Calculated properties

La4MnFe3Si4 [P-4m2] was studied in MACE-MPA-0 (machine-learned potential), where its lowest optical phonon frequency at Γ (imaginary shown as negative) equals 29.05 cm-1.
Sn1 Te2 Zn1 [No. 115] was studied in DFT-LDA, where its heat of formation equals -0.08 eV/atom.
HfN [F-43m] was studied in DFT (PBEsol) (remark: doubtful: it includes the strain energy of another functional's geometry), where its energy difference ΔE vs. the rock salt (B1) structure equals 342.2 meV per atom.
Within DFT (r2SCAN), a sheet of WMoS4 is found to have a CBM depth below vacuum of 4.09 eV.
Within DFT (r2SCAN), GaSb [P4/mmm] is found to have a heat of formation of 0.20 eV/atom. In experiments on GaSb (cubic, F-43m), the formation enthalpy is -42 kJ/mol.
Within r2SCAN+rVV10, gallium niobate [No. 119] is found to have a computed lowest direct band-gap energy E_dir of 2.500 eV.
ordered Na0.6Li0.4F [No. 166] (ε_[0001] = +4.5%, uniaxial) was studied in WC, where its computed band gap equals 6.63 eV.
rock salt calcium sulphide [No. 225] was studied in mBJ (remark: doubtful), where its computed band gap equals 0.42 eV. Measurements on it find a band gap of 4.52 eV (cubic, single crystal, indirect, optical absorption).
theta-aluminium oxide [No. 12] (biaxially strained by -2% in the (001) plane) was studied in PBE+D3, where its computed lowest direct band-gap energy E_dir equals 5.172 eV. Experimentally, unstrained Al2O3 (α (sapphire), R-3c) has a band gap of 8.8 eV.
bismuth oxyselenide [No. 139] was studied in DFT (PBE), where its lowest optical phonon frequency at Γ (imaginary shown as negative) equals 24.69 cm-1.
europium(II) oxide [No. 225] (ε_[111] = +1%, uniaxial) was studied in DFT-LDA, where its ⟨vF⟩ equals 1.377 10⁵ m/s and its largest atomic spin magnetic moment equals 6.668 μ_B. Experiment gives unstrained EuO (rock salt, Fm-3m) an ordered moment of 6.9 μB (for Eu).
Ge1 In2 O7 Si1 [No. 8] was studied in GW (G₀W₀@PBE), where its computed band gap equals 4.36 eV.